First-principles data

Q: What does r²SCAN, for the best-conducting or the mean polarisation give for L10 CrPt (remark: above a zero of ε1 at 0.68 eV that is too damped to count)?
A: The lowest plasmon energy (best-conducting or mean polarization) is 11.41 eV.